Simulation summary

Q: What does B3LYP-D4/C-PCM give for the first transition state in the aqueous cleavage of the Si-O bond of Si(OH)3-OSi(OH)3 (a cluster model of SiO2) by acid hydrolysis with H3O⁺ (3 further explicit waters, etchant at 1 mol/L, associative path; at this point: Si-O forms and H transfer)?
A: The distance between the central Si and the leaving O is 1.837 Å, the imaginary frequency (absolute value) is 89 cm^-1, the length of the partially formed Si-O bond is 1.961 Å and the forming bond–leaving group bond angle is 177 °.

Task: estimate the scalar-relativistic PBE0 result for an isolated P⁰–Se⁰ atom pair (lowest-energy electronic solution found, vs. two non-interacting atoms) (remark: not checked against measurements).
Answer: interaction energy at a separation of 0.5 Å 1030.9 eV, interaction energy at a separation of 0.6 Å 576.8 eV, interaction energy at a separation of 0.7 Å 335.0 eV, interaction energy at a separation of 0.8 Å 207.6 eV, interaction energy at a separation of 0.9 Å 135.0 eV and interaction energy at a separation of 1 Å 89.51 eV

Task: estimate the transition-state theory on optB88-vdW//r²SCAN+rVV10 result for the reaction O-H* + MoCl5 → O-MoCl4* + HCl at a full inhibitor layer of dichlorodimethylsilane (bound by SiMe2Cl2 + H* → SiC2H6Cl* + HCl; 3.6 per nm²), less one molecule per cell, on a-Al2O3 (7.2 OH/nm²) (1.11 nm² surface unit cell, gas-phase pressure of 10 Pa) (remark: not checked against measurements; one patch of a glass that a learned potential made; the slab has a lower form; with estimated vibrations).
Answer: Arrhenius activation energy referenced to the adsorbed state at 400 °C 1.17 eV, log10 of the first-order rate constant for reaction of the adsorbed species, in s⁻¹, at 400 °C 3.0, decadic logarithm of the reverse reaction rate constant, k in s⁻¹, at 400 °C 10.8 and log10 of the reactive sticking coefficient at 400 °C -8.1

Q: What does HSE06 (partly with r²SCAN force constants) + T-matrix and Boltzmann transport give for nitrogen at an interstitial site in diamond (C) ([defect] = 1×10²⁰ cm⁻³, q = -1, ignoring scattering from mobile carriers) (remark: the same calculation in r2SCAN missed its lab check on dopants that give free carriers; from a small supercell, whose images affect the defect strongly)?
A: The κL (300 K, boundary MFP 20 nm) is 66.2 W/m·K, the κL (300 K, boundary MFP 100 nm) is 192 W/m·K and the κL (300 K, boundary MFP 1000 nm) is 443 W/m·K.

Q: What does RPBE//rev-vdW-DF2 give for the surface reaction Ti(CH3)2* + H* → Ti(CH3)* + CH4* on the Si-terminated (111) surface of C54 TiSi2 (remark: this method puts whole depositions too far uphill)?
A: The energy of reaction with all species adsorbed separately is -0.89 eV.

Task: estimate the HISS result for Cl-doped amorphous In-Ga-O (one Cl_O, In:Ga = 1:1) (average over sites, Fermi energy at the conduction band bottom, with respect to ½Cl2 and ½O2) (remark: a learned potential made the glass; not checked against measurements).
Answer: energy required to form the defect in charge state +1 2.56 eV

Q: What does DFT-r2SCAN give for magnesium on a lattice site in Ta (space group Im-3m, No. 229) (remark: the same calculation in PBEsol missed its lab check)?
A: The elastic dipole P, with Pij = P δij (positive for expansion of the host) is 2.0 eV.

Task: estimate the HSE06 on r²SCAN+rVV10 geometries result for wurtzite Al0.75Sc0.25N with In on 4.17% of the cation sites (stress-free, one quasi-random Al34Sc12In2N48 cell) (remark: this method missed its lab check).
Answer: theoretical E_gap (counting any defect levels) 4.75 eV

Task: estimate the rev-vdW-DF2//r²SCAN+rVV10 result for tetrakis(dimethylamido)hafnium adsorbed on a full inhibitor layer of butanethiol (bound by BuSH + OH* → C4H9S* + H2O; 5.2 per nm²) on a-InGaZnO4 (6.9 OH/nm²) (1.16 nm² supercell) (remark: not checked against measurements; one patch of a glass that a learned potential made; the slab has a lower form).
Answer: ΔE_ads for the molecularly adsorbed state (negative = stable) -0.66 eV

Q: What does RPBE//rev-vdW-DF2 give for CH3NC(CH3)(O)NCH3 adsorbed on Ir(111) (remark: the same calculation in rev-vdW-DF2 missed its lab check)?
A: The energy of formation from CH4(g), NH3(g), H2O(g) and H2(g) is 6.74 eV.

Q: What does r²SCAN+rVV10 with HSE06 band edges + a hydrogenic model with r²SCAN's band mass give for aluminum at an interstitial site in 3R-MoS2 (remark: a lower state may be missing)?
A: The (+/0) thermodynamic transition level above the valence band edge is 1.35 eV and the donor ionization energy (+/0) is 0.08 eV.

Q: What does DFT-PBEsol give for polar orthorhombic (Pca21) Hf0.5Zr0.5O2 with Be on 3.12% of the cation sites and compensating vacancies on 1.56% of the O sites ((001) thin film under -2% epitaxial strain, equal biaxial, one Zr16Hf15BeO63 SQS supercell, single-domain, Cartesian 1 along the longest lattice vector of the polar cell, 3 along +P with fluorite as the zero of polarization) (remark: not checked against measurements)?
A: The elastic tensor component C11 is 405 GPa, the elastic tensor component C22 is 368 GPa, the elastic tensor component C33 is 383 GPa, the elastic tensor component C23 is 132 GPa, the elastic tensor component C13 is 123 GPa and the elastic tensor component C12 is 175 GPa.

Q: What does DD-r²SCAN give for silver at the gallium position in wurtzite GaN (spin magnetic moments of 2 and 1 μB in charge states 0 and -1, respectively) (remark: such values missed their lab check)?
A: The luminescence band width at 0 K for capture of an electron by the defect with charge 0 is 0.36 eV and the luminescence band width at 0 K for capture of a hole by the defect with charge -1 is 0.34 eV.

Task: estimate the ωB97M-V//ωB97X-D3(BJ) result for the gas-phase dissociation Rh(thd)(CO)2 → Rh(CO)2 + thd (thd: 2,2,6,6-tetramethyl-3,5-heptanedionato) (remark: not checked against measurements).
Answer: 0 K bond dissociation energy 4.21 eV

Q: What does ωB97M-V//ωB97X-D3(BJ) give for the reaction AsO(OH)2(g) + e⁻ → AsO(OH)⁺(g) + OH⁻(g) + e⁻ (remark: not checked against measurements)?
A: The 0 K thermochemical limit for the reaction is 10.27 eV.

Q: What does r²SCAN+rVV10 give for Hf(NMe2)4 adsorbed on bare β-Ga2O3(010) (adsorbed as the whole molecule, 0.73 per square nanometre) (remark: partly dissociated, with a bond stretched by over 18%; the surface is metastable, as it has a lower form; a bond of the surface opens)?
A: The shortest adsorbate–surface Hf–O distance is 2.05 Å, the shortest adsorbate–surface N–Ga distance is 1.94 Å, the largest Δd(Hf-N) on adsorption is 0.488 Å, the largest Δd(C-N) on adsorption is 0.051 Å and the largest Δd(C-H) on adsorption is -0.018 Å.